Calculated properties

| Formula | Symmetry | Case | Functional | Remark | Result |
|---|---|---|---|---|---|
| CeNiZn | P-62m | - | r2SCAN | - | density of states within about 0.4 eV of the Fermi level 1.758 states/eV per atom |
| RhIr$_4$ | #12 | point defect $\mathrm{Ag_{Rh}}$, substituted fraction x = 1/6 | r2SCAN | - | density of states within about 0.4 eV of the Fermi level 0.967 states/eV per atom |
| Pd3NiSi4 | Pm | Zn substituting for Si (site 2 of 4), 1 in 16 | PBEsol | - | density of states within about 0.4 eV of the Fermi level 0.268 states/eV per atom |
| Pd$_6$HfSc | #123 | - | SG4 | doubtful: the average over energy may be far from the value at the Fermi level itself, and can even change the other way | density of states within about 0.4 eV of the Fermi level 0.402 states/eV per atom |
| HfCo$_2$Si$_2$ | #139 | point defect $\mathrm{As_{Co}}$, substituted fraction x = 1/10 | BLYP | - | density of states within about 0.4 eV of the Fermi level 0.578 states/eV per atom |
| FeMg$_3$O$_4$ | #221 | - | mBEEF | - | density of states within about 0.4 eV of the Fermi level 0.337 states/eV per atom; spin polarisation near the Fermi level -99.97 %; largest spin moment on one atom 3.653 μB; energy of mixing from FeO and MgO in the Fm-3m structure 44.07 meV/atom |
| B20 NiSi | P213 | As substituting for Ni, 1 in 16 | PBEsol | - | density of states within about 0.4 eV of the Fermi level 0.336 states/eV per atom |
| Pd$_4$VTa$_3$ | #107 | - | r2SCAN | - | density of states within about 0.4 eV of the Fermi level 0.718 states/eV per atom; energy of mixing from TaPd and VPd in the P4/nmm structure 20.96 meV/atom |
| Sc$_6$Sb$_2$As$_3$Te | #12 | point defect $\mathrm{Te_{As}}^{×}$ (site 1 of 2), 36-atom simulation cell | vdW-DF2 | - | density of states within about 0.4 eV of the Fermi level 0.364 states/eV per atom |
| Li3Ge | Immm | - | r2SCAN | - | density of states within about 0.4 eV of the Fermi level 0.317 states/eV per atom |
| Ti4Cu3Al | P4mm | Nb substituting for Ti (site 2 of 4), 1 in 16 | r²SCAN+SOC | - | density of states within about 0.4 eV of the Fermi level 0.535 states/eV per atom |
| Ca$_5$Ba$_4$ | #139 | point defect $\mathrm{Sr_{Ba}}$, substituted fraction x = 1/12 | r²SCAN+SOC | - | density of states within about 0.4 eV of the Fermi level 1.429 states/eV per atom |